Relaxed structures from a DFT study of an As vacancy near the interface of Al2O3 on Ga-terminated GaAs(001)

They can include metastable forms and reference structures, such as a clean host or a free molecule. Learned potentials proposed many of the starting structures, and made any amorphous part.

A periodic cell (Al112As95Ga112H4O190, net moment 1 μB), relaxed in HSE06:
513
Lattice="11.3358 11.3358 0 -11.3358 11.3358 0 -0.0466 0.1965 31.2178" pbc="T T T"
O 1.739 4.096 0.233
Ga -2.667 8.703 0.153
Ga 8.673 8.703 0.155
Ga -8.766 8.834 0.226
Ga 2.571 8.835 0.229
O 1.743 15.438 0.232
Ga -11.198 11.265 0.317
Ga 0.136 11.266 0.318
Ga -3.166 14.091 0.252
Ga 8.168 14.094 0.253
Ga -5.529 16.847 0.32
Ga 5.805 16.851 0.32
Ga -6.07 11.819 0.483
Ga 5.269 11.826 0.486
Ga 2.866 2.916 0.969
Ga 2.868 14.258 0.97
As -1.523 4.306 1.388
As -1.518 15.641 1.386
As 1.255 7.166 1.471
As -4.269 7.28 1.487
As 7.071 7.278 1.485
As 1.259 18.503 1.475
As -7.237 10.07 1.703
As -1.442 10.065 1.737
As 4.101 10.075 1.703
As 9.898 10.065 1.742
As -9.99 12.683 1.918
As 1.346 12.688 1.915
As -4.372 12.813 1.871
As 6.967 12.823 1.881
As 4.372 4.454 1.953
As 4.372 15.797 1.956
Ga -2.875 5.756 2.924
Ga -2.868 17.091 2.922
Ga -0.115 2.98 2.992
Ga 2.694 5.861 3.031
Ga -5.723 8.627 3.005
Ga 5.614 8.626 2.998
Ga -0.11 14.32 2.993
Ga 2.7 17.205 3.042
Ga -0.039 8.547 3.057
Ga -0.029 19.886 3.063
Ga -2.885 11.394 3.193
Ga 8.458 11.399 3.197
Ga -8.541 11.366 3.304
Ga 2.792 11.37 3.303
Ga -5.633 14.317 3.332
Ga 5.705 14.333 3.341
As 1.326 4.368 4.447
As -1.489 7.141 4.449
As -1.477 18.476 4.45
As -1.479 1.577 4.519
As 4.164 7.249 4.454
As -7.167 7.255 4.474
As -4.335 9.98 4.536
As 7.008 9.976 4.531
As -1.49 12.916 4.505
As 1.336 15.707 4.451
As -4.203 4.47 4.591
As 1.323 9.943 4.584
As -7.126 12.864 4.621
As 4.214 12.867 4.618
As -4.195 15.784 4.57
As 1.337 21.278 4.598
Ga -0.054 0.121 5.937
Ga 2.734 2.969 5.938
Ga -0.068 5.766 5.908
Ga 5.595 5.827 5.887
Ga -5.736 5.858 5.936
Ga -2.893 8.553 5.918
Ga 8.457 8.556 5.915
Ga -0.079 11.456 5.916
Ga 2.749 14.311 5.941
Ga -0.053 17.107 5.914
Ga -2.862 2.97 5.978
Ga -8.53 8.607 6.005
Ga 2.787 8.595 5.976
Ga -5.695 11.444 5.999
Ga 5.635 11.428 5.986
Ga -2.86 14.299 5.985
As 4.182 4.399 7.307
As -1.492 10.016 7.319
As 9.868 10.01 7.331
As 1.352 12.854 7.348
As 4.199 15.73 7.337
As 1.368 1.522 7.387
As -1.462 4.375 7.382
As 1.345 7.179 7.353
As 7.016 7.188 7.357
As -4.336 7.252 7.421
As -7.124 10.046 7.413
As 4.197 10.019 7.382
As -4.286 12.884 7.388
As 7.05 12.872 7.372
As -1.442 15.704 7.378
As 1.364 18.514 7.369
Ga -0.079 2.93 8.783
Ga -2.913 5.779 8.783
Ga 2.778 5.785 8.76
Ga -0.067 8.624 8.762
Ga 5.616 8.608 8.791
Ga -2.876 11.415 8.781
Ga 2.773 11.438 8.783
Ga 8.468 11.427 8.761
Ga -8.517 11.46 8.846
Ga -5.758 14.322 8.755
Ga -0.044 14.276 8.78
Ga 5.603 14.292 8.766
Ga -2.892 17.102 8.776
Ga 2.807 17.139 8.786
Ga -0.037 19.958 8.789
Ga -5.692 8.732 8.906
As 1.331 4.378 10.139
As -7.134 7.241 10.227
As -1.52 7.237 10.182
As 4.179 7.204 10.199
As -9.954 10.032 10.245
As 1.363 10.013 10.22
As 7.055 10.024 10.177
As -1.455 12.828 10.18
As 9.861 12.826 10.212
As -7.092 12.912 10.245
As 4.206 12.851 10.183
As -4.321 15.69 10.193
As 1.387 15.692 10.158
As 7.018 15.687 10.216
As -1.482 18.532 10.182
As -4.341 10.255 10.353
Ga 2.716 2.965 11.543
Ga -0.072 5.799 11.541
Ga -5.723 5.809 11.621
Ga 5.604 5.792 11.603
Ga 8.436 8.6 11.617
Ga -2.963 8.66 11.585
Ga 5.647 11.431 11.591
Ga -0.021 11.473 11.631
Ga -3.093 14.034 11.584
Ga 8.404 14.209 11.625
Ga 2.768 14.266 11.57
Ga -0.056 17.084 11.556
Ga -0.042 0.112 11.666
Ga 2.781 8.601 11.67
Ga -8.492 8.671 11.707
Ga -5.47 12.037 11.979
As -1.441 4.321 12.921
As 4.139 4.347 12.93
As -1.513 15.558 12.856
As 1.346 7.114 13.039
As 6.993 7.231 13.046
As -1.416 9.955 13.015
As 4.27 10.03 13.036
As -6.957 10.192 13.02
As 4.154 15.7 12.958
As 1.342 18.482 13.034
As 1.393 1.542 13.055
As -4.345 7.271 13.05
As 6.997 12.8 13.106
As 1.404 12.871 13.054
As -1.458 21.312 13.051
Ga -5.883 14.006 14.133
Ga -2.851 5.762 14.241
Ga -2.864 17.015 14.225
Ga -0.059 2.977 14.43
Ga 2.909 11.493 14.436
Ga -0.06 14.331 14.388
Ga 5.49 14.292 14.401
Ga 2.77 17.055 14.444
Ga 2.792 5.681 14.459
Ga -5.812 8.642 14.549
Ga 0.011 8.559 14.504
Ga 8.436 11.309 14.497
Ga -8.456 11.463 14.453
Ga -0.047 19.895 14.49
Ga 5.561 8.596 14.584
Ga -2.59 11.01 14.806
As -4.425 15.61 15.408
As -4.348 4.451 15.586
As -1.485 7.033 15.83
As -9.781 9.936 15.779
As 1.612 9.943 15.778
As 9.869 12.828 15.799
As -1.438 12.857 15.834
As -1.518 18.327 15.806
As 4.012 7.187 15.89
As 1.351 15.642 15.944
As 4 18.563 15.882
As 1.36 4.301 15.957
As -7.245 12.985 15.974
As 4.124 12.986 15.994
As -4.283 9.911 16.145
As 7.09 9.935 16.084
Ga -3.177 14.232 16.881
Ga 8.219 14.227 16.896
Ga -5.733 5.833 17.034
Ga -11.12 11.518 16.977
Ga 0.269 11.511 16.983
Ga -5.718 17.071 16.97
Ga 5.824 11.725 17.224
Ga -5.558 11.757 17.222
Ga 0.178 5.964 17.334
Ga 0.152 17.302 17.32
Ga -3.143 19.311 17.327
Ga -3.117 7.966 17.373
Ga 2.369 2.709 17.619
Ga 2.385 14.056 17.603
Ga 2.652 8.572 17.704
Ga 2.63 19.919 17.694
O 6.661 7.08 17.914
O 0.91 7.671 17.914
O -4.358 13.103 17.895
O 6.997 13.11 17.892
O 0.888 19.005 17.906
O -4.678 7.149 17.967
H -6.275 16.017 18.004
H 4.993 16.107 18.029
O -10.059 12.559 18.196
O 1.31 12.558 18.195
O -0.149 10.393 18.432
O -2.651 15.019 18.441
O -0.175 21.733 18.434
O -2.63 3.681 18.466
O -7.029 8.384 18.649
O 4.325 8.377 18.64
O -6.546 11.218 18.697
O 4.804 11.216 18.689
Al -0.224 8.689 18.823
O -1.925 19.33 18.849
Al -0.25 20.027 18.806
O -0.084 5.071 18.93
O -1.901 7.991 18.878
O -0.09 16.398 18.915
O 2.816 3.878 19.011
O 2.822 15.214 19.003
O -9.02 9.971 19.218
O 2.341 9.967 19.217
Al 5.81 7.575 19.505
Al -3.798 13.76 19.5
Al 7.545 13.768 19.502
Al -5.531 7.61 19.554
Al -10.225 11.277 19.557
Al 1.135 11.273 19.562
Al -1.313 3.87 19.692
Al -1.319 15.201 19.669
Al -7.318 9.74 19.792
Al 4.053 9.732 19.791
Al 1.375 4.742 20.134
Al -6.126 12.11 20.114
Al 5.213 12.115 20.104
O -4.955 15.099 20.083
O 6.38 15.111 20.078
Al -6.96 15.37 20.083
Al 4.377 15.374 20.084
Al 1.37 16.079 20.124
O 4.908 6.03 20.199
O 4.918 17.384 20.229
O 1.882 6.584 20.293
O -4.417 12.081 20.323
O 6.922 12.081 20.32
O -2.202 13.627 20.292
O 9.126 13.64 20.325
O 0.336 14.496 20.349
O 1.878 17.921 20.286
O 0.334 3.163 20.36
O -3.998 6.905 20.408
O -5.267 9.299 20.448
O 6.064 9.289 20.431
O -4.004 18.229 20.38
Al -2.459 7.681 20.595
O -0.013 8.59 20.597
Al -2.467 19.016 20.57
O -0.036 19.918 20.582
O -6.989 13.552 20.69
O 4.35 13.555 20.685
Al -4.114 5.193 20.81
O -0.434 11.27 20.777
O 10.893 11.27 20.78
Al -4.113 16.52 20.802
O -2.299 4.914 20.865
O -2.301 16.236 20.852
Al 3.469 6.675 21.043
O -9.485 12.209 21.005
O 1.858 12.209 21.005
Al 3.462 18.017 21.045
O -2.598 9.364 21.112
O 8.728 9.359 21.101
O -7.5 8.431 21.163
O 3.839 8.425 21.162
Al -4.005 10.494 21.209
Al 7.323 10.489 21.201
O -7.059 11.005 21.186
O 4.287 11.007 21.18
O 3.084 4.644 21.284
Al -1.597 12.454 21.347
O 3.08 15.981 21.278
Al 0.577 7.065 21.417
Al 9.732 12.45 21.358
Al 0.567 18.401 21.405
Al -0.931 9.792 21.595
O 0.293 16.625 21.64
Al -0.944 21.123 21.588
Al 0.893 2.195 21.673
O 0.298 5.29 21.652
Al 0.898 13.535 21.666
Al -7.952 12.508 21.82
Al 3.394 12.506 21.816
O -1.465 18.465 22.043
O -1.449 7.136 22.056
Al 5.027 9.249 22.246
Al -6.313 9.263 22.246
O -2.769 11.575 22.226
O 8.562 11.564 22.228
Al -1.35 5.262 22.395
Al -1.355 16.595 22.383
O -4.584 5.199 22.527
O -4.586 16.533 22.52
O -0.573 1.834 22.624
O -0.572 13.178 22.614
O 2.16 2.73 22.82
O -4.863 10.32 22.845
O 6.471 10.31 22.842
O 2.16 14.07 22.817
O 3.551 6.544 22.916
O 3.542 17.884 22.915
Al 2.985 4.467 23.038
O 1.054 7.676 23.021
O -5.297 7.867 23.041
O 6.042 7.86 23.042
Al 2.98 15.806 23.034
O 1.046 19.013 23.01
O -2.317 3.852 23.317
Al -5.949 6.181 23.328
Al 5.391 6.175 23.334
O -0.584 9.68 23.328
O -4.664 13.44 23.268
O 6.673 13.441 23.269
O -2.321 15.186 23.308
O -0.592 21.012 23.322
O -7.351 12.182 23.457
O 3.988 12.18 23.455
Al -4.111 15.126 23.509
Al 7.227 15.127 23.512
O -7.614 9.398 23.598
O 3.725 9.395 23.598
O -6.704 15.705 23.628
O 4.627 15.709 23.622
Al -0.682 7.618 23.83
Al 2.651 7.91 23.792
Al -3.675 11.678 23.756
Al 7.659 11.675 23.757
Al -0.691 18.951 23.821
Al 2.642 19.252 23.788
Al -1.499 2.453 24.001
O -0.704 5.822 24.026
Al -1.499 13.79 23.994
O -0.708 17.156 24.015
Al -4.201 8.86 24.092
Al 7.135 8.857 24.092
O -9.848 12.01 24.274
O 1.49 12.013 24.273
Al -6.002 12.946 24.279
Al 5.335 12.946 24.278
Al 0.382 10.657 24.475
Al -8.257 10.887 24.451
Al 3.082 10.887 24.451
Al 0.377 21.99 24.467
Al 1.533 2.561 24.609
O 2.026 4.43 24.556
O -3.09 10.185 24.569
O 8.242 10.184 24.572
Al 1.532 13.898 24.607
O 2.023 15.768 24.554
O -2.56 7.808 24.687
O -2.563 19.143 24.684
O -2.575 12.726 24.836
O 8.759 12.724 24.838
O -0.182 14.416 24.95
O -0.181 3.08 24.956
O 1.767 9.684 25.012
O 1.761 21.013 25.003
O -6.033 6.28 25.08
O 5.304 6.279 25.085
O -4.913 11.827 25.211
O 6.422 11.827 25.211
O -4.516 15.546 25.157
O 6.816 15.544 25.159
Al -0.467 4.799 25.395
Al -6.324 15.785 25.416
Al 5.008 15.787 25.408
Al -0.466 16.136 25.388
O 2.323 7.177 25.468
Al -1.853 9.378 25.502
O -6.657 13.977 25.518
O 4.674 13.978 25.513
O 2.318 18.513 25.464
Al -1.854 20.712 25.501
O -0.312 8.171 25.569
O -5.222 8.953 25.625
O 6.112 8.952 25.627
O -0.318 19.502 25.564
O -0.726 10.773 25.825
O -0.727 22.105 25.822
O -7.348 11.389 25.929
O 3.989 11.39 25.929
Al 2.242 5.454 26.01
Al 2.242 16.791 26.008
Al 1.337 8.46 26.227
Al 1.331 19.794 26.224
O -1.944 5.129 26.327
Al -5.48 7.33 26.341
Al 5.857 7.329 26.344
O -1.941 16.466 26.323
O 2.023 2.29 26.369
Al -5.686 10.522 26.372
Al 5.649 10.521 26.373
Al -3.544 12.483 26.414
Al 7.791 12.482 26.416
O 2.022 13.628 26.368
Al -2.374 7.096 26.5
Al -2.371 18.431 26.499
O 3.751 4.864 26.64
Al -7.637 13.056 26.596
Al 3.698 13.057 26.595
O 3.752 16.202 26.636
Al -3.73 4.568 26.715
O 0.624 5.226 26.729
Al -3.727 15.904 26.713
O 0.623 16.563 26.726
O -3.995 6.503 26.819
O -3.992 17.839 26.82
O -3.416 14.112 27.033
O 7.919 14.112 27.035
O -2.456 8.907 27.097
O -2.455 20.241 27.096
O -6.725 7.239 27.58
O 4.612 7.238 27.584
Al -0.801 11.081 27.554
Al 10.534 11.08 27.551
O -4.653 11.49 27.608
O 6.682 11.491 27.609
O 2.086 9.018 27.749
O 2.084 20.354 27.743
Al 0.857 2.295 27.769
O -6.509 9.841 27.845
O 4.828 9.842 27.848
O -2.262 12.019 27.796
O 9.073 12.018 27.797
Al 0.858 13.631 27.769
O -5.295 15.865 27.784
O 6.041 15.865 27.788
O -0.665 3.16 27.986
O -1.389 6.913 27.99
O -10.645 11.889 28.019
O 0.693 11.889 28.021
O -0.664 14.497 27.985
O -1.387 18.248 27.989
Al -0.936 5.172 28.087
Al -0.933 16.507 28.083
O -6.989 13.01 28.21
O 4.346 13.011 28.209
Al 4.5 5.542 28.253
Al 4.502 16.878 28.251
Al -2.325 2.654 28.42
Al -7.596 8.542 28.383
Al 3.742 8.542 28.388
Al -2.324 13.989 28.418
O -0.326 9.697 28.509
O -0.326 21.031 28.506
O -2.721 4.514 28.725
O -2.721 15.85 28.72
Al -1.675 8.544 28.76
Al -6.507 11.316 28.767
Al 4.831 11.318 28.769
Al -1.674 19.879 28.759
Al -9.914 10.353 28.911
Al 1.423 10.355 28.914
O 1.859 2.837 29.109
O 3.021 5.387 29.096
O 1.86 14.174 29.109
O 3.022 16.723 29.093
Al -3.643 11.458 29.21
Al 7.694 11.458 29.212
Al -4.394 4.863 29.276
O -8.316 11.294 29.28
O 3.022 11.296 29.284
Al -4.393 16.197 29.273
Al -8.203 13.053 29.524
Al 3.135 13.056 29.525
O 0.092 5.341 29.575
O 0.094 16.678 29.573
O -5.661 6.03 29.724
O 5.675 6.026 29.724
O -2.912 9.847 29.71
O 8.425 9.847 29.712
Al 1.709 4.578 29.778
Al 1.711 15.915 29.776
O -3.043 13.189 29.871
O 8.293 13.189 29.873
O -7.833 8.49 30.058
O 3.507 8.49 30.063
O -5.327 11.458 30.077
O 6.011 11.462 30.08
H -0.558 0.98 30.406
H -0.558 12.316 30.405
O -1.554 7.727 30.462
O -1.549 19.063 30.462
O 1.176 10.157 30.699
O 1.175 21.491 30.697
O -4.417 15.577 30.911
O 6.915 15.578 30.913
O -7.401 13.311 31.045
O 3.938 13.318 31.046
Ga -0.477 6.262 31.131
Ga -0.473 17.597 31.13
